Within hybrid DFT (HSE06), NiIn2SnBi (P3m1) is found to have a lowest zone-centre optic mode frequency (negative when imaginary) of 54.54 cm-1.
Within hybrid DFT (HSE06), SrLaAg2Si2 (P-3m1) is found to have a lowest zone-centre optic mode frequency (negative when imaginary) of 81.14 cm-1.
SnSe (P6$_{3}$mc, no. 186) was studied in rVV10, where its lowest zone-centre optic mode frequency (negative when imaginary) equals 21.57 cm-1.
Within DFT (r2SCAN), Cs$_{2}$AgAuTe$_{2}$ (P$\bar{6}$m2, no. 187) (-0.5% uniaxial strain along [0001]) is found to have a lowest zone-centre optic mode frequency (negative when imaginary) of 31.26 cm-1.
MgYCu2 (Fm-3m) was studied in DFT-PBEsol, where its lowest zone-centre optic mode frequency (negative when imaginary) equals 83.64 cm-1.
Within SevenNet-l3i5+D3(BJ) (machine-learned potential), wurtzite BeS (+0.75% biaxial strain in the (11-20) plane) is found to have a lowest zone-centre optic mode frequency (negative when imaginary) of 147.9 cm-1.
HfPb$_{2}$GeO$_{8}$ (Immm, no. 71) was studied in PET-MAD-S 1.6+D3(BJ) (machine-learned potential), where its lowest zone-centre optic mode frequency (negative when imaginary) equals 55.16 cm-1.
Within DFT (r2SCAN), ReB2-type RuB$_{2}$ (P6$_{3}$/mmc, no. 194) (-1% uniaxial strain along [0001]) is found to have a lowest zone-centre optic mode frequency (negative when imaginary) of 180.3 cm-1.
BaAg$_{2}$Br$_{8}$ (I422, no. 97) (+1% uniaxial strain along [110]) was studied in DFT-PBEsol, where its lowest zone-centre optic mode frequency (negative when imaginary) equals 34.14 cm-1.
Within DFT-PBEsol, RbCdBiI$_{6}$ (P312, no. 149) (at 6 GPa) is found to have a lowest zone-centre optic mode frequency (negative when imaginary) of -40.13 cm-1, a relative permittivity ε$_{r}$ (electronic contribution, averaged over directions) of 5.958, an isotropically averaged refractive index n(λ → ∞) of 2.441 and an extraordinary minus ordinary refractive index of -0.059.
Within MACE-MPA-0 (machine-learned potential), Ta$_{2}$Co$_{2}$Ir$_{3}$Rh (Fmmm, no. 69) is found to have a lowest zone-centre optic mode frequency (negative when imaginary) of 50.09 cm-1.
Sc$_{2}$Au$_{3}$Ag (P4mm, no. 99) was studied in DFT-PBEsol, where its lowest zone-centre optic mode frequency (negative when imaginary) equals 70.41 cm-1, its 300 K lattice-scattering resistivity in the basal plane equals 9.352 μΩ cm, its e-ph resistivity at room temperature (I ∥ c) equals 14.29 μΩ cm, its electron-phonon coupling constant λ equals 0.150 and its electron mean free path (EMFP) at room temperature equals 17.18 nm.
Cr2In (I4/mmm) was studied in hybrid DFT (HSE06), where its lowest zone-centre optic mode frequency (negative when imaginary) equals 166.2 cm-1.
Sn$_{2}$AsS (R$\bar{3}$m, no. 166) (-3.6% uniaxial strain along [11-20]) was studied in PET-OMat-S (machine-learned potential), where its lowest zone-centre optic mode frequency (negative when imaginary) equals -26.49 cm-1.
AgCuF6 (R-3) was studied in DFT (r2SCAN), where its lowest zone-centre optic mode frequency (negative when imaginary) equals 132.7 cm-1.
Within MACE-MPA-0 (machine-learned potential), A15 Ta$_{3}$Au (Pm$\bar{3}$n, no. 223) (+1% biaxial strain in the (001) plane) is found to have a lowest zone-centre optic mode frequency (negative when imaginary) of 53.04 cm-1.
Y3Ni2Au (P4/mmm) was studied in DFT-PBEsol, where its lowest zone-centre optic mode frequency (negative when imaginary) equals 51.65 cm-1.
Within DFT-PBEsol, BiNbO4 (Cmc21) is found to have a lowest zone-centre optic mode frequency (negative when imaginary) of -86.78 cm-1, a relative permittivity ε$_{r}$ (electronic contribution, averaged over directions) of 6.606 and an isotropically averaged refractive index n(λ → ∞) of 2.570.
Within HSE12s, layered LiMoO$_{2}$ (R$\bar{3}$m, no. 166) (at 4 GPa) is found to have a lowest zone-centre optic mode frequency (negative when imaginary) of 281.6 cm-1.
Within DFT (r2SCAN), Sr$_{2}$Bi$_{2}$O$_{7}$ (Imma, no. 74) (-1.6% uniaxial strain along [001]) is found to have a lowest zone-centre optic mode frequency (negative when imaginary) of 53.46 cm-1.
CuAlTe$_{2}$ (R3m, no. 160) was studied in DFT-PBEsol, where its lowest zone-centre optic mode frequency (negative when imaginary) equals 38.37 cm-1.
Within r2SCAN+D3(BJ), 1T-SnSe2 (P-3m1) (+2.25% shear strain between [11-20] and [0001]) is found to have a lowest zone-centre optic mode frequency (negative when imaginary) of 121.8 cm-1.
Within SOGGA, Lu$_{2}$NiZn (Fm$\bar{3}$m, no. 225) is found to have a lowest zone-centre optic mode frequency (negative when imaginary) of 84.15 cm-1.
RhSb (P6$_{3}$/mmc, no. 194) was studied in MACE-MPA-0 (machine-learned potential), where its lowest zone-centre optic mode frequency (negative when imaginary) equals 102.9 cm-1.
Within DFT-PBEsol, stannite-type Cu$_{2}$HgGeTe$_{4}$ is found to have a lowest zone-centre optic mode frequency (negative when imaginary) of 35.93 cm-1.
KNbO3 (Amm2) (-1.2% biaxial strain in the (001) plane) was studied in DFT-PBEsol, where its lowest zone-centre optic mode frequency (negative when imaginary) equals 140.6 cm-1, its relative permittivity ε$_{r}$ (electronic contribution, averaged over directions) equals 5.495 and its isotropically averaged refractive index n(λ → ∞) equals 2.344. Experimentally, unstrained KNbO3 (Amm2) has an electronic permittivity of 4.69 and a refractive index of 2.3.
BaAu$_{2}$Si$_{2}$ (I4/mmm, no. 139) was studied in optPBE-vdW, where its lowest zone-centre optic mode frequency (negative when imaginary) equals 46.09 cm-1.
Within PET-MAD-S 1.6+D3(BJ) (machine-learned potential), BSi2As (I-42d) (-0.75% biaxial strain in the (001) plane) is found to have a lowest zone-centre optic mode frequency (negative when imaginary) of 155.8 cm-1.
In$_{3}$GaP$_{3}$As (Pm, no. 6) was studied in DFT (r2SCAN), where its lowest zone-centre optic mode frequency (negative when imaginary) equals 57.54 cm-1.
MgLu$_{3}$O (Pm$\bar{3}$m, no. 221) was studied in rev-vdW-DF2, where its lowest zone-centre optic mode frequency (negative when imaginary) equals 94.68 cm-1.
Within DFT (r2SCAN), Ta$_{3}$Tl (P4/mmm, no. 123) (at 4.5 GPa) is found to have a lowest zone-centre optic mode frequency (negative when imaginary) of 113.3 cm-1.
ZrC (P6/mmm) was studied in DFT (r2SCAN), where its lowest zone-centre optic mode frequency (negative when imaginary) equals 127.3 cm-1.